Calculated properties

With DFT (LDA), we obtain for 1T-tantalum diselenide (P-3m1) ((0001) biaxial strain, ε = -2.25%) (remark: without LO-TO splitting) a top zone-centre optical mode of 280 cm⁻¹. Calculations on Cu₂PtNi (R3m) with EAM (force field) (remark: without LO-TO splitting) yield a top zone-centre optical mode of 277 cm⁻¹. Calculations on fluorite-type cobalt disilicide with PET-MAD-S 1.6 (machine-learned potential) (remark: without LO-TO splitting) yield a top zone-centre optical mode of 306 cm⁻¹. With DFT-PBEsol, we obtain for Ta2Te5 (I4/mmm) (remark: without LO-TO splitting) a top zone-centre optical mode of 242 cm⁻¹.